First-principles data

[GGA-PBEsol] CaH₂GeO₄ [No. 122], P = 9 GPa: mean atomic volume = 9.4 Å^3/atom